Simulation summary

PBEsol predicts that Li2BaCrO4 in I-42m (on the lattice of Li2SrCrO4) has a bulk modulus of 129 GPa.
PBEsol predicts that NaBaSnNbO6 in F-43m has a bulk modulus of 169 GPa.
HSE06 predicts that HfScAl in P6_3/mmc has a bulk modulus of 94 GPa.
PBEsol predicts that K4CdAs2 in R-3m has a bulk modulus of 16 GPa.
PBEsol predicts that Ti2S in P6_3/mmc (on the lattice of Ti2Se) has a bulk modulus of 92 GPa.
SevenNet-0 (machine-learned potential) predicts that MgHf3Ir2NiIn2 in Amm2 (remark: doubtful: it relaxed to a cell whose proportions differ from the given one's by over 8%) has a bulk modulus of 112 GPa.
PBEsol gives antifluorite Li2S a bulk modulus of 43 GPa. In experiments on it, the bulk modulus is 52 GPa.
MACE-MPA-0 (machine-learned potential) predicts that Ca3Fe2O5F2 in I4/mmm has a bulk modulus of 118 GPa.
PBEsol predicts that VRhTe in F-43m has a bulk modulus of 136 GPa.
PET-OMat-S (machine-learned potential) predicts that Mg2PbSnS4 in P2/m has a bulk modulus of 61 GPa.
PET-MAD-S 1.6 (machine-learned potential) predicts that CaSiF6 in R-3 has a bulk modulus of 14 GPa.
SevenNet-l3i5 (machine-learned potential) gives Fe4CoTl5 in P4/mmm a bulk modulus of 120 GPa.
MACE-MPA-0 (machine-learned potential) predicts that MnFe5Ni in R3m has a bulk modulus of 115 GPa.
PBEsol gives Hf4Ru5Zn in P4/mmm a bulk modulus of 213 GPa.
PET-MAD-S 1.6 (machine-learned potential) predicts that RaNiCl6 in R-3m has a bulk modulus of 25 GPa.
MACE-MPA-0 (machine-learned potential) predicts that Pd6Ag2B in Fm-3m has a bulk modulus of 126 GPa.
MACE-MPA-0 (machine-learned potential) predicts that TaNb2W4Ti in R-3m has a bulk modulus of 247 GPa.
r²SCAN predicts that NaYIn2Br6 in R3 has a bulk modulus of 16 GPa.
SevenNet-0 (machine-learned potential) gives K2ZnH4 in I4/mmm a bulk modulus of 26 GPa.
HSE06 gives Hf3Ga3Al2 in Pmmm (on the lattice of Ti3Ga3Al2) a bulk modulus of 186 GPa.
PET-MAD-S 1.6 (machine-learned potential) gives CaTcF6 in R-3 a bulk modulus of 60 GPa.
r²SCAN predicts that CoPtCu3Al3 in P4mm (on the lattice of CoPtNi3Al3) has a bulk modulus of 215 GPa.
LDA predicts that BiSb3P4Te4 in P1 has a bulk modulus of 23 GPa.
r²SCAN gives Ag3Cd in Pm-3m a bulk modulus of 96 GPa.
r²SCAN gives KGaGeO4 in I-4 a bulk modulus of 48 GPa.
PBEsol predicts that In4Al2Sb3As3 in P-4m2 (on the lattice of In4Ga2Sb3As3) has a bulk modulus of 53 GPa.
PET-OMat-S (machine-learned potential) predicts that Cs3Cl2Br in P-6m2 has a bulk modulus of 11 GPa.
PET-MAD-S 1.6 (machine-learned potential) predicts that CdGa4Sb4Se in R3m has a bulk modulus of 48 GPa.
MACE-MPA-0+D3(BJ) (machine-learned potential) gives Bi2LaInO6 in R3 a bulk modulus of 84 GPa.
MACE-MPA-0 (machine-learned potential) gives Sc6PtAl2 in P-62m a bulk modulus of 64 GPa.
EAM (force field) predicts that Ti3Ni13 in P-6m2 has a bulk modulus of 148 GPa.
MACE-MPA-0 (machine-learned potential) predicts that Pd3Au3In2 in Pmmm has a bulk modulus of 126 GPa.